Calculated properties

| compound | symmetry | case | functional | remark | surface energy [J/m²] |
|---|---|---|---|---|---|
| RuPdGeSi | Pmn21 | (100) surface, 9.4 Å film | SevenNet-l3i5 (machine-learned potential) | - | 1.3 |
| tetragonal InIr₂Nb₂ | P4/mbm | (101) surface, 9.6 Å film | PET-OMAD-S (machine-learned potential) | - | 2.3 |
| SrAg2GaS4 | I-42m | (100) surface, 13.5 Å film | MACE-MPA-0 (machine-learned potential) | - | 0.3 |
| monoclinic Ag₃Al | C2/c | (001) surface, 7.0 Å film | DFT (LDA) | doubtful: it includes the strain energy of another functional's geometry | 1.1 |
| tetragonal Pb₂Pt | I4/mcm | (100) surface, 13.9 Å film | LDA (VWN) | doubtful: it includes the strain energy of another functional's geometry | 0.6 |
| orthorhombic Al₂CoNi₂Ti | Cmmm | (010) surface, 12.4 Å film | DFT-PBEsol | - | 1.6 |
| Au4Al3 | I4/mmm | (110) surface, 12.2 Å film | DFT-HSE06 | doubtful: it includes the strain energy of another functional's geometry | 0.7 |
| tetragonal GeNbSc | P4/nmm | (001) surface, 7.4 Å film | PET-OMAD-S (machine-learned potential) | - | 1.0 |
| monoclinic RbSTl | C2/m | (110) surface, 12.6 Å film | DFT-PBEsol | - | 0.2 |
| L12 Fe₃Ni | - | (111) surface, 8.0 Å film | DFT-PBEsol | - | 2.6 |
| hexagonal Ru₃V | P6₃/mmc | (0001) surface, 4.2 Å film | DFT-r2SCAN | - | 2.3 |
| rhombohedral Al₃As₃InSb | R3m | (112̄0) surface, 10.4 Å film | DFT-PBEsol | - | 0.6 |
| orthorhombic NaO₃ | Imm2 | (010) surface, 16.2 Å film | rev-vdW-DF2 | doubtful: it includes the strain energy of another functional's geometry | 0.6 |
| hexagonal C₂SV₄Zn | P6̄m2 | (112̄0) surface, 4.5 Å film | PET-MAD-S 1.6 (machine-learned potential) | - | 2.2 |
| monoclinic Br₅SbSr₄ | C2/m | (100) surface, 9.2 Å film | optB86b-vdW | doubtful: it includes the strain energy of another functional's geometry | 0.2 |
| tetragonal Au₅Cs₄K | P4/mmm | (110) surface, 8.8 Å film | WC | - | 0.3 |
| orthorhombic Al₂Ru | Fddd | (001) surface, 11.0 Å film | DFT-PBEsol | - | 2.1 |
| Ta3W5 | P4/mmm | (110) surface, 11.3 Å film | PET-MAD-S 1.6 (machine-learned potential) | - | 3.2 |
| tetragonal Co₃CuPt₄ | P4/mmm | (110) surface, 3.8 Å film | DFT-r2SCAN | - | 2.2 |
| monoclinic Au₄InPd | C2/m | (100) surface, 8.7 Å film | DFT-PBEsol | - | 1.2 |
| PdNi3B2 | Fmm2 | (110) surface, 3.7 Å film | PET-OMat-S (machine-learned potential) | doubtful: the cells may differ in a second way, such as a distortion that only some of them made, so their differences needn't come from the stated change | 1.6 |
| tetragonal Ca₄Pd₅Zr | P4/mmm | (110) surface, 9.7 Å film | DFT-HSE06 | doubtful: it includes the strain energy of another functional's geometry | 0.8 |
| Mg3Y2Au4 | P-3m1 | (10-10) surface, 12.3 Å film | r2SCAN+D3(BJ) | doubtful: the cell's symmetry or starting geometry may have kept it from a lower structure | 1.4 |
| In5Sn6 | C2/m | (110) surface, 10.8 Å film | HISS | doubtful: it includes the strain energy of another functional's geometry | 0.4 |
| orthorhombic CO₂Ti₆ | Pnnm | (001) surface, 4.4 Å film | HISS | doubtful: it includes the strain energy of another functional's geometry | 2.1 |
| orthorhombic BaHg₂ | Imma | (110) surface, 8.6 Å film | MACE-MPA-0 (machine-learned potential) | - | 0.4 |
| Ca3Ag3AsSb2 | P-62m | (10-10) surface, 12.7 Å film | DFT-r2SCAN | - | 0.9 |
| tetragonal CoCu₃Ni | I4mm | (110) surface, 3.5 Å film | PET-OMat-S (machine-learned potential) | - | 1.9 |
| tetragonal Br₄Cs₂I₂Sn | I4/mmm | (100) surface, 7.9 Å film | DFT-PBEsol | - | 0.1 |
| tetragonal NSc₃Si | P4/mbm | (100) surface, 6.0 Å film | DFT-PBEsol | - | 1.6 |
| orthorhombic NiSn₂ | Pnma | (010) surface, 8.0 Å film | DFT-PBEsol | - | 1.0 |
| tetragonal InScSr | P4/nmm | (100) surface, 7.4 Å film | DFT-PBEsol | - | 0.9 |